In2GeS in I-42d, (110) surface, 4.2 Å film by TASK → E_vac − E_CBM 2.87 eV
(100) orthorhombic CsCuSe surface in #63, 10.9 Å thick layer by DFT-LDA → E_vac − E_CBM 1.71 eV